binary-encounter-Bethe (BEB) theory on Hartree-Fock orbitals with an ωB97M-V threshold predicts that gaseous SOBr2 (name: thionyl bromide) (remark: not checked against measurements) has a Maxwellian EII rate coefficient at kT_e = 2 eV of 2.3e-16 m³/s, a Maxwellian EII rate coefficient at kT_e = 3 eV of 2.1e-15 m³/s, a Maxwellian EII rate coefficient at kT_e = 5 eV of 1.5e-14 m³/s and a Maxwellian EII rate coefficient at kT_e = 10 eV of 7.9e-14 m³/s.
PBEsol + Boltzmann transport with a constant relaxation time predicts that MnP-type RhSb (r²SCAN meta-GGA geometry, axes labelled c, a, b from longest to shortest) (remark: the same calculation in r2SCAN missed its lab check on Hall coefficients for a constant mean free path; the mean Hall coefficient's sign depends on the scattering that is assumed) has an ordinary Hall coefficient R_0 at 295 K in a weak field parallel to a (negative for electron-like carriers) of 2.87 ×10⁻¹⁰ m³/C, a 295 K ordinary Hall coeff. (low field, B along b, − for electrons, + for holes) of -4.24 ×10⁻¹⁰ m³/C, a low-field ordinary Hall coefficient R_H at 295 K for B ∥ c of 8.34 ×10⁻¹⁰ m³/C and a 295 K ordinary Hall coeff. (low field, avg. over directions, − for electrons, + for holes) of 2.33 ×10⁻¹⁰ m³/C.
PBE0-D3(BJ)//ωB97X-D3(BJ) predicts that the removal of OH from gaseous Sc(OH)3 to leave Sc(OH)2 (remark: not checked against measurements) has a bond dissociation energy D_0 of 5.26 eV.
scalar-relativistic r2SCAN predicts that an isolated neutral P–La atom pair (different orbitals for different spins, lowest state found) has an excess of α over β electrons at an interatomic distance of 0.7 Å of 2, an excess of α over β electrons at an interatomic distance of 0.8 Å of 2, an excess of α over β electrons at an interatomic distance of 0.9 Å of 2, an excess of α over β electrons at an interatomic distance of 1 Å of 2, an excess of α over β electrons at an interatomic distance of 1.1 Å of 2 and an excess of α over β electrons at an interatomic distance of 1.2 Å of 2.
r2SCAN-D4/SMD//B3LYP-D4 with no outer waters gives the aqueous conversion of [Ga(NH3)3(OH)(H2O)2]²⁺ (octahedral, singlet) to [Ga(NH3)3(OH)(H2O)]²⁺ (trigonal bipyramidal, singlet) (balanced with H2O(l)) (remark: not checked against measurements) a standard free energy change ΔG° at 25 °C of 1.9 kJ mol⁻¹.
ωB97M-V/SMD//B3LYP-D4 gives the aqueous oxidation of the Si-H bond of SiH(GeH3)2-H (a cluster model of SiGe) by HO2⁻ (3 further explicit waters, etchant at 1 mol/L, multistep oxidation) (remark: this method missed its lab check) an electronic complexation energy (reactant complex minus separated reactants) of -24.8 kJ mol⁻¹, a relative electronic energy of TS1 (Si–O bond forming, separated reactants = 0) of -26.0 kJ mol⁻¹, an electronic energy of INT (adduct) relative to infinitely separated reactants of -38.3 kJ mol⁻¹, an electronic energy of the second transition state relative to the separated reactants (H-O forms, Si-H breaks, O-O breaks and H transfer) of 34.8 kJ/mol and an electronic energy of the post-reaction complex with respect to the separated reactants of -470.2 kJ mol⁻¹.
HSE06 gives an O vacancy with added H near the interface of amorphous HfO2 on amorphous InGaZn4O7 (5.4 Å into the amorphous HfO2 from interface 1) (remark: one site in one model; shallow levels aren't counted; the passivant doesn't stay bonded at the defect; the defect moves or rebonds away from this site) a q for E_VBM ≤ E_F ≤ E_CBM in a-InGaZn4O7 of 3 e.
transition-state theory on ωB97M-V//r2SCAN+rVV10 predicts that the reaction PH3(g) + H* → PH2* + H2(g) (exchange with a surface group; the two bonds swap partners) at a surface Si atom that is rebonded to a step on H-terminated Si(001)-(2×1) stepped surface whose SB step edges are rebonded (4.73 nm² simulation cell) (remark: not checked against measurements) has a log10(rate/s⁻¹) per free site from the gas at 1 Torr, 400 °C of -14.3, a log10(rate/s⁻¹) per free site from the gas at 1 Torr, 600 °C of -10.3, a log10(rate/s⁻¹) per free site from the gas at 1 Torr, 800 °C of -7.7, a log10(rate/s⁻¹) per free site from the gas at 1 Torr, 1000 °C of -5.9, a log10 of the surface reaction rate constant in s⁻¹, starting from the adsorbed state, at 400 °C of -7.0 and a log10 of the surface reaction rate constant in s⁻¹, starting from the adsorbed state, at 600 °C of -2.6.
scalar-relativistic MP2 gives an isolated neutral C–Si atom pair (lowest potential curve found, separated-atom asymptote set to zero) (remark: not checked against measurements; less sure, as one determinant describes the pair poorly) an energy relative to the separated atoms at R = 1.2 Å of 4.945 eV and an energy relative to the separated atoms at R = 1.3 Å of 1.141 eV.
transition-state theory on RPBE with r2SCAN+rVV10's prefactor gives a single Ir adatom at an A-type step on Ir(111) (remark: the same calculation in r2SCAN+rVV10 missed its lab check on barriers) a terrace site-to-site jump frequency per path at 25 °C of 1.2e+06 s⁻¹, a terrace site-to-site jump frequency per path at 100 °C of 2.3e+07 s⁻¹, a terrace site-to-site jump frequency per path at 250 °C of 6.5e+08 s⁻¹ and a terrace site-to-site jump frequency per path at 400 °C of 4.1e+09 s⁻¹.
r2SCAN+rVV10 gives the reaction N-H* + HfCp2Me2 → N-Hf(C5H5)2Me* + CH4 (HfCp2Me2 = bis(cyclopentadienyl)dimethylhafnium) at a full inhibitor layer of acetic acid (bound by AcOH + NH2* → C2H3O2* + NH3; 4.3 per nm²), less one molecule per cell, on a-Si3N4 with 4.3 NH2/nm² and 4.3 NH/nm² (1.16 nm² periodic slab model) (remark: not checked against measurements; its edge-sharing tetrahedra may be unusually reactive; one patch of a glass that a learned potential made; the slab has a lower form) a saddle-point energy relative to the isolated reactants of 0.66 eV, an E_a from the adsorbed state of 1.59 eV, a ΔE_TS, inhibited minus uninhibited surface, each at its best site of 0.60 eV, an energy change of reaction from isolated reactants to adsorbed products of -1.46 eV and an overall energy change of reaction from isolated reactants to isolated products of -1.30 eV.
r2SCAN+rVV10 predicts that C2H6 adsorbed on bare MgO(100) (coverage 0.71 per nm², intact) has an adsorption-induced deformation energy of the surface of 0.00 eV, an E_def(adsorbate) of 0.00 eV, an interaction energy of the strained adsorbate and surface in the distortion/interaction analysis of -0.25 eV and a change in nonlocal dispersion energy on adsorption of -0.14 eV.